Calculated properties

## bare W(110), ordered monolayer of the carboxylic acid C19H38O2 (R-COOH → RCOO* + ½ H2, R = octadecyl), 4.72 molecules per nm², 1 per cell
rev-vdW-DF2 results
remark: not checked against measurements; a carboxylate has bent over, and binds through its carbon too
monolayer formation energy per molecule from the uncoated substrate and the vapor (negative values favorable): -3.67 eV
area-normalised energy of reaction between the uncoated substrate and the vapour (negative when exothermic): -17.3 eV/nm²

## bare rutile TiO2(110), ordered monolayer of the amine C12H27N (R-NH2 → RNH2*, R = dodecyl), 2.61 molecules per nm², 1 per cell
optB88-vdW on rev-vdW-DF2 geometries results
remark: not checked against measurements; sensitive to the slab's thickness
monolayer formation energy per molecule from the uncoated substrate and the vapor (negative values favorable): -2.78 eV

## bare Al(111), ordered monolayer of the thiol C12H10S (R-SH → RS* + ½ H2, R = biphenyl-4-yl), 4.84 molecules per nm², 2 per cell
optB88-vdW on rev-vdW-DF2 geometries results
remark: not checked against measurements; a thicker slab binds a little more weakly
monolayer formation energy per molecule from the uncoated substrate and the vapor (negative values favorable): -1.94 eV

## pristine (1-102) face of the α polymorph of Al2O3, ordered monolayer of the alcohol C8H18O (R-OH → RO* + H*, R = octyl, H* on a surface anion), 2.74 molecules per nm², 2 per cell
r2SCAN+rVV10 on rev-vdW-DF2 geometries results
remark: not checked against measurements
monolayer formation energy per molecule from the uncoated substrate and the vapor (negative values favorable): -2.45 eV

## bare rutile SnO2(110), ordered monolayer of the carboxylic acid C3H6O2 (R-COOH → RCOO* + H*, R = ethyl, H* on a surface anion), 2.33 molecules per nm², 1 per cell
r2SCAN+rVV10 on rev-vdW-DF2 geometries results
remark: not checked against measurements; sensitive to the slab's thickness
monolayer formation energy per molecule from the uncoated substrate and the vapor (negative values favorable): -3.03 eV

## clean GaN(10-10), ordered monolayer of the alcohol C8H18O (R-OH → RO* + H*, R = octyl, H* on a surface anion), 4.06 molecules per nm², 2 per cell
BEEF-vdW on rev-vdW-DF2 geometries results
remark: not checked against measurements
monolayer formation energy per molecule from the uncoated substrate and the vapor (negative values favorable): -2.72 eV

## bare tetragonal SrTiO3(001), TiO2-ended, ordered monolayer of the carboxylic acid C7H6O2 (R-COOH → RCOO* + H*, R = phenyl, H* on a surface anion), 3.3 molecules per nm², 1 per cell
optB88-vdW on rev-vdW-DF2 geometries results
remark: not checked against measurements
monolayer formation energy per molecule from the uncoated substrate and the vapor (negative values favorable): -2.69 eV

## bare TiN(100), ordered monolayer of the alkyne C8H6 (R-C≡CH → RCC* + ½ H2, R = phenyl), 3.2 molecules per nm², 2 per cell
BEEF-vdW on rev-vdW-DF2 geometries results
remark: not checked against measurements
monolayer formation energy per molecule from the uncoated substrate and the vapor (negative values favorable): -0.45 eV
φ (uncoated substrate): 3.14 eV